Simulation summary

hybrid DFT (HSE06) gives interstitial O near the interface of SiO2 on the polar faces of 4H-SiC (3.1 Å into the amorphous SiO2 from interface 1, the Si face, (0001), of 4H-SiC against SiO2, bonded to 1 O + 1 Si at charge 0, bonded to 2 Si at charge -2) (remark: one site in one model; a metastable level; this method missed its lab check) an ε(0/-1) − E_VBM, 4H-SiC of 1.64 eV, an E_CBM − ε(0/-1) in 4H-SiC of 1.49 eV, a Fermi level above the amorphous SiO₂ VBM at which charge states 0 and -1 have equal formation energy of 3.94 eV, a CTL (0/-1) depth below the a-SiO₂ CBM of 3.53 eV, an ε(-1/-2) − E_VBM, 4H-SiC of 1.16 eV and an E_CBM − ε(-1/-2) in 4H-SiC of 1.98 eV.